First-principles data

intermetallic YCu3Ga2 (Cmmm) | DFT (r2SCAN) | interband part of Im ε(ω) at a photon energy of 0.5 eV 63 | interband part of Im ε(ω) at a photon energy of 0.75 eV 27 | interband part of Im ε(ω) at a photon energy of 1 eV 13 | interband part of Im ε(ω) at a photon energy of 1.25 eV 13 | interband part of Im ε(ω) at a photon energy of 1.5 eV 12 | interband part of Im ε(ω) at a photon energy of 2 eV 16
intermetallic YRh6Ga5 (Cmmm) | DFT (r2SCAN) | formation energy from the elements -0.76 eV atom⁻¹
C2H12N6O8S2Zn (I-42d) | r2SCAN+rVV10 | shortest N–H bond length 1.01 Å | shortest C–N bond length 1.33 Å | shortest O–S bond length 1.46 Å | shortest Zn–O bond length 1.94 Å
silver tin selenide AgSnSe (P21/c) | r2SCAN+rVV10 | N_4d(E_F) of Ag in states/(eV·Ag atom) 0.041 | N_5s(E_F) of Sn in states/(eV·Sn atom) 0.067 | N_5p(E_F) of Sn in states/(eV·Sn atom) 0.21 | N_4p(E_F) of Se in states/(eV·Se atom) 0.10